Ge5 Si7 (space group P3m1) by MACE-MPA-0 (machine-learned potential) -> elastic stiffness coefficient c44 39.55 GPa, Poisson's ratio from the Hill-averaged bulk and shear moduli 0.261, empirically predicted hardness H_V 6.820 GPa, v_L (polycrystal) 6.237 km s⁻¹, polycrystalline transverse sound velocity 3.544 km s⁻¹, Debye temperature (elastic) 421.6 K